DFT results

| Formula | Symmetry | Method | Remark | Magnetization M [μ_B/atom] |
|---|---|---|---|---|
| Ni2ThY2 | C2/m, monoclinic | r2SCAN meta-GGA | - | 0.00 |
| Mo3Ir2O12 | Ia-3d, cubic | r2SCAN+U | - | 0.00 |
| TiWP3O12 | R3c, rhombohedral | r2SCAN+U | - | 0.00 |
| RuNaO3 | Pnma, orthorhombic | r2SCAN meta-GGA | - | 0.00 |
| Be3Cu2Ni | P-3m1, trigonal | r2SCAN meta-GGA | - | 0.00 |
| V2HfN3 | C2/m, monoclinic | r2SCAN meta-GGA | - | 0.01 |
| Al3NiTa2 | P63/mmc, hexagonal | r2SCAN meta-GGA | - | 0.00 |
| Cd2(PO4)F | C2/c | HSE06 hybrid DFT | - | 0.00 |
| Fe4Ni5Al10 | P4/m | r2SCAN meta-GGA | - | 0.00 |
| Pt7YK | R-3m, rhombohedral | r2SCAN meta-GGA | - | 0.00 |
| PtBe15Se16 | C2/m, monoclinic | r2SCANh | - | 0.00 |
| CsBa3La4Au12Zn4 | P6/mmm | r2SCAN meta-GGA | - | 0.00 |
| CuLa2N3 | Immm, orthorhombic | r2SCAN+rVV10 | - | 0.06 |
| La7Na2 | P-3m1, trigonal | r2SCAN+rVV10 | - | 0.00 |
| CuLi2I3 | Cmc21, orthorhombic | r2SCAN+rVV10 | - | 0.00 |
| SnTe | I4/m, tetragonal | r2SCAN+rVV10 | - | 0.00 |
| AlFe9 | P4/nmm, tetragonal | r2SCAN meta-GGA | the magnetic order is undecided | 0.00 |
| Pd3Ni7 | C2/m, monoclinic | r2SCAN meta-GGA | - | 0.67 |
| MnLi2Na6O6 | R-3, rhombohedral | r2SCAN meta-GGA | - | 0.20 |
| Zr2WO4(PO4)2 | Pbcn | r2SCAN meta-GGA | - | 0.00 |
| Ga5O7 | Pc, monoclinic | r2SCAN meta-GGA | - | 0.00 |
| Sr7Sn23Sb2O32 | P1 | HSEsol | - | 0.00 |
| AlGa4Be3Si3BN12 | Pc, monoclinic | HSE06 hybrid DFT | - | 0.00 |
| B24SbAs23 | P31m | r2SCAN+rVV10 | - | 0.00 |
| ordered In0.5Ga0.5As | P-42c, tetragonal | r2SCAN meta-GGA | - | 0.00 |
| Th2YC6 | C2/c, monoclinic | DFT (PBEsol) | - | 0.00 |
| AlAgGe2S4 | P21/c, monoclinic | r2SCAN+rVV10 | - | 0.00 |
| Ru2B | P-3m1, trigonal | r2SCAN meta-GGA | - | 0.00 |
| Re2W2O13 | C2, monoclinic | r2SCAN+U+rVV10 | - | 0.00 |
| TiV4O12 | P213 | r2SCAN meta-GGA | - | 0.00 |
| Bi8Ag7CsF32 | Imm2, orthorhombic | r2SCAN0 | - | 0.00 |
| Ga2ZrGe | Cmcm, orthorhombic | r2SCAN meta-GGA | - | 0.00 |